Simulation summary

According to the study of adsorption in HSE06 (starting from r²SCAN+rVV10's structures), the (0001) surface of Cu4S3I [P3m1] (slab: large) has an energy of adsorption of CO from the Heyd–Scuseria–Ernzerhof (HSE06) functional of -0.60 eV.